With HSE06, we obtain for monoclinic Ba3Sr3Ir3Al2Ga (Cm) a calculated bandgap energy of 0.00 eV. Calculations on a (110)-oriented orthorhombic La2CoPtGe4 surface (Amm2) (4.6 Å thick film) with r²SCAN yield a calculated bandgap energy of 0.00 eV. Calculations on the (001) surface of SrRh2As2 (P21/c) (16.7 Å film) with HSE06 yield a calculated bandgap energy of 0.00 eV. Calculations on a (100)-oriented orthorhombic Ag2GeO3 surface (Cmc21) (9.7 Å thick film) with HSE06 yield a calculated bandgap energy of 2.14 eV. Measurements on bulk Ag2GeO3 (phase not stated) find a band gap of 1.8 eV. Calculations on a (11-20)-oriented hexagonal V2AlN surface (P63/mmc) (7.1 Å thick film) with r²SCAN yield a calculated bandgap energy of 0.00 eV. Calculations on monoclinic Hf2CuGe (P21/m) with HSEsol yield a calculated bandgap energy of 0.00 eV. With HSE06, we obtain for Ti4InSbN2 (P-6m2) a calculated bandgap energy of 0.00 eV. With r2SCAN0, we obtain for monoclinic CdHg3BeSTe4 (Pm) a calculated bandgap energy of 0.99 eV. Calculations on the (010) surface of SrCuMnTe3 (P21/m) (8.3 Å film) with HSE06 yield a calculated bandgap energy of 0.00 eV. Calculations on a (110)-oriented cubic TiNi2Al surface (Fm-3m) (6.2 Å thick film) with r²SCAN yield a calculated bandgap energy of 0.00 eV. In the lab, bulk TiNi2Al (Heusler, Fm-3m) shows a band gap of 0 eV (a metal, no gap). With HSE06, we obtain for the (010) surface of AgCu5 (Amm2) (7.9 Å film) a calculated bandgap energy of 0.00 eV. Calculations on the (11-20) surface of HfTaCN (P3m1) (6.2 Å film) with r²SCAN yield a calculated bandgap energy of 0.00 eV.